Simulation summary

Calculations on Al4AsSb3 [I-42m] with HSE yield a computed bandgap energy of 1.68 eV.
Calculations on HfTi<sub>2</sub>PdNi<sub>3</sub>P<sub>4</sub> [Pm] with r²SCAN yield a unit-cell parameter a of 6.153 Å, a b-axis length of 3.622 Å, a length of lattice vector c of 6.986 Å, a crystallographic density D<sub>x</sub> of 7.258 g/cm3, a mean distance to the closest neighbouring atom of 2.339 Å and a lattice angle β of the conventional cell of 90.14 deg.
Calculations on ZrVSnSe<sub>6</sub> [P3m1] with HSE12 yield a largest atomic spin magnetic moment of 1.476 Bohr magnetons.
Calculations on NaCdPS4 [I-4] with SevenNet-0 (machine-learned potential) yield a B<sub>0</sub> of 22 GPa.
Calculations on Pd2SeS3 [P21] (-0.8% biaxial strain in the (001) plane) with r2SCAN+rVV10 yield a strain energy of 1.197 meV atom⁻¹ and an average in-plane stress (σ<sub>xx</sub> + σ<sub>yy</sub>)/2 (tensile > 0) of -1.357 GPa.
Calculations on TaW5Mo [Fmm2] (-3% biaxial strain in the (001) plane) with EAM (force field) yield a mean atomic volume of 15.5 Å³ per atom.
With HSE, we obtain for ZrCo<sub>2</sub>Ga [Fm-3m] (on the lattice of ZrPd2Ga) a total magnetic moment per atom of 0.80 μ_B/atom.
With SevenNet-0 (machine-learned potential), we obtain for CsH<sub>3</sub>Zn<sub>2</sub>S<sub>2</sub>O<sub>10</sub> [C2/m] a Voigt–Reuss–Hill shear modulus of 15.13 GPa, an E<sub>Hill</sub> of 37.89 GPa, an isotropic Poisson ratio (VRH) of 0.252, a polycrystalline P-wave velocity of 3.708 km/s, a transverse sound velocity v<sub>t</sub> of the polycrystalline aggregate of 2.134 km/s and an elastic-constant Debye temperature T<sub>D</sub> of 295.4 K.